Calculated properties

- Sr2GdRuO6 (P21/c), temperature: 300, mass of: Sr, mass: 200.0: Boltzmann equation in r2SCAN, with Sr's mass set to 200 (remark: without scattering by spins) r2SCAN lattice thermal conductivity κ_lat in the b direction at 300 K from the Boltzmann transport equation with one element's mass altered 2.77 W/m·K, κ_ph ∥ c (300 K, phonon BTE, DFT-r2SCAN, modified mass for one element) 2.89 W/m·K
- Y2SiTe (R-3m), temperature: 300, mass of: Si, mass: 73.0: Boltzmann equation in r2SCAN, with Si's mass set to 73 (remark: without scattering by electrons; metallic, and in good metals electrons carry most of the heat; the lattice part leaves out scattering by electrons, so may be too high) r2SCAN lattice thermal conductivity κ_lat in the b direction at 300 K from the Boltzmann transport equation with one element's mass altered 13.02 W/m·K, κ_ph ∥ c (300 K, phonon BTE, DFT-r2SCAN, modified mass for one element) 13.19 W/m·K
- ordered HgGeAs0.5P1.5 (C2), temperature: 300, mass of: Hg, mass: 24.3: Boltzmann equation in r2SCAN, with Hg's mass set to 24.3 (remark: without scattering by electrons) r2SCAN lattice thermal conductivity κ_lat in the b direction at 300 K from the Boltzmann transport equation with one element's mass altered 6.41 W/m·K, κ_ph ∥ c (300 K, phonon BTE, DFT-r2SCAN, modified mass for one element) 7.01 W/m·K
- PdRhO2 (R-3m), temperature: 300, mass of: O, mass: 48.0: Boltzmann equation in r2SCAN, with O's mass set to 48 (remark: without scattering by electrons; metallic, and in good metals electrons carry most of the heat; the lattice part leaves out scattering by electrons, so may be too high) r2SCAN lattice thermal conductivity κ_lat in the b direction at 300 K from the Boltzmann transport equation with one element's mass altered 45.57 W/m·K, κ_ph ∥ c (300 K, phonon BTE, DFT-r2SCAN, modified mass for one element) 52.94 W/m·K
- copper mercury indium sulfide (CuHg2InS4) (I-4), temperature: 300, mass of: Hg, mass: 65.4: Boltzmann equation in r2SCAN, with Hg's mass set to 65.4 (remark: without scattering by electrons) r2SCAN lattice thermal conductivity κ_lat in the b direction at 300 K from the Boltzmann transport equation with one element's mass altered 2.21 W/m·K, κ_ph ∥ c (300 K, phonon BTE, DFT-r2SCAN, modified mass for one element) 2.43 W/m·K
- AgCuHgGeTe4 (I-4), temperature: 300, mass of: Ge, mass: 300.0: Boltzmann equation in r2SCAN, with Ge's mass set to 300 (remark: without scattering by electrons) r2SCAN lattice thermal conductivity κ_lat in the b direction at 300 K from the Boltzmann transport equation with one element's mass altered 1.40 W/m·K, κ_ph ∥ c (300 K, phonon BTE, DFT-r2SCAN, modified mass for one element) 1.32 W/m·K
- Sc2GeTe (R-3m), temperature: 300, mass of: Te, mass: 54.0: Boltzmann equation in r2SCAN, with Te's mass set to 54 (remark: without scattering by electrons; metallic, and in good metals electrons carry most of the heat; the lattice part leaves out scattering by electrons, so may be too high) r2SCAN lattice thermal conductivity κ_lat in the b direction at 300 K from the Boltzmann transport equation with one element's mass altered 17.93 W/m·K, κ_ph ∥ c (300 K, phonon BTE, DFT-r2SCAN, modified mass for one element) 15.13 W/m·K
- HgIn2GeAs4 (I-42m), temperature: 300, mass of: Hg, mass: 112.4: Boltzmann equation in r2SCAN+rVV10, with Hg's mass set to 112.4 (remark: without scattering by electrons; metallic, and in good metals electrons carry most of the heat; the lattice part leaves out scattering by electrons, so may be too high) r2SCAN lattice thermal conductivity κ_lat in the b direction at 300 K from the Boltzmann transport equation with one element's mass altered 4.48 W/m·K, κ_ph ∥ c (300 K, phonon BTE, DFT-r2SCAN, modified mass for one element) 4.65 W/m·K
- perovskite YCrO3, temperature: 300, grain: 20, mass of: Y, mass: 20.0: Boltzmann equation in r2SCAN, with Y's mass set to 20 (remark: without scattering by spins) r2SCAN lattice thermal conductivity κ_lat in the b direction at 300 K from the Boltzmann transport equation with one element's mass altered 13.36 W/m·K, κ_ph ∥ c (300 K, phonon BTE, DFT-r2SCAN, modified mass for one element) 13.82 W/m·K, average lattice thermal conductivity at 300 K for a grain size of 20 nm (BTE, r2SCAN, atomic mass of one element modified) 6.26 W/m·K
- lutetium iron scandium oxide (LuFe2ScO6) (P3), temperature: 300, mass of: Sc, mass: 175.0: Boltzmann equation in r2SCAN, with Sc's mass set to 175 (remark: without scattering by spins) r2SCAN lattice thermal conductivity κ_lat in the b direction at 300 K from the Boltzmann transport equation with one element's mass altered 7.86 W/m·K, κ_ph ∥ c (300 K, phonon BTE, DFT-r2SCAN, modified mass for one element) 7.14 W/m·K
- ordered Hg0.75Cd0.25Te (P-43m), temperature: 300, mass of: Cd, mass: 200.6: Boltzmann equation in r2SCAN, with Cd's mass set to 200.6 (remark: without scattering by electrons) r2SCAN lattice thermal conductivity κ_lat in the b direction at 300 K from the Boltzmann transport equation with one element's mass altered 0.91 W/m·K, κ_ph ∥ c (300 K, phonon BTE, DFT-r2SCAN, modified mass for one element) 0.91 W/m·K
- nickel platinum fluoride (NiPtF6) (R-3), temperature: 300, mass of: Pt, mass: 95.6: Boltzmann equation in r2SCAN, with Pt's mass set to 95.6 (remark: without scattering by spins) r2SCAN lattice thermal conductivity κ_lat in the b direction at 300 K from the Boltzmann transport equation with one element's mass altered 10.78 W/m·K, κ_ph ∥ c (300 K, phonon BTE, DFT-r2SCAN, modified mass for one element) 15.73 W/m·K